DFT results

1. initially bare Al(111), then modified (added F: 1.2 per nm²), recoil ejection of AlF from the surface, kick along the outward normal to the group AlF as a whole, which has 6 Al-Al bonds to the surface and whose Al lies 1.69 Å below the highest atom, 0.83 nm² cell at 0 K, one trajectory after a recoil of 2.57 eV: r²SCAN molecular dynamics mag. moment on the AlF (atomic spheres, 16.17 fs) 0.00 Bohr magnetons, mag. moment on the AlF (atomic spheres, 33.45 fs) 0.00 Bohr magnetons, mag. moment on the AlF (atomic spheres, 52.62 fs) 0.00 Bohr magnetons, mag. moment on the AlF (atomic spheres, 75.51 fs) 0.00 Bohr magnetons, mag. moment on the AlF (atomic spheres, 108.2 fs) 0.00 Bohr magnetons, mag. moment on the AlF (atomic spheres, 157.23 fs) 0.00 Bohr magnetons